Simulation summary

We ran B2GP-PLYP-D3(BJ)//ωB97X-D3(BJ) on the Cl⁻ + Mn(CO)₅⁺ ion-pair channel of gas-phase MnCl(CO)₅ under electron impact (remark: not checked against measurements) and found that its 0 K thermochemical limit for the reaction is 7.46 eV. We ran B2GP-PLYP-D3(BJ)//ωB97X-D3(BJ) on the Co(CO)₄⁻ + SiH₃ channel of dissociative attachment to Co(SiH₃)(CO)₄ in the gas phase (remark: not checked against measurements; the double hybrid and the other functionals disagree) and found that its 0 K thermochemical limit for the reaction is -1.90 eV. When the gas-phase ion-pair formation e⁻ + Ir(SiH3)(CO)4 → Ir(SiH3)(CO)3⁻ + CO⁺ + e⁻ is calculated with PBE0-D3(BJ)//ωB97X-D3(BJ) (remark: not checked against measurements), the 0 K thermochemical limit for the reaction is 13.25 eV. When the gas-phase ion-pair formation e⁻ + SnCl2(NMe3) → SnCl(NMe3)⁺ + Cl⁻ + e⁻ is calculated with ωB97M-V//ωB97X-D3(BJ) (remark: not checked against measurements), the 0 K thermochemical limit for the reaction is 6.52 eV.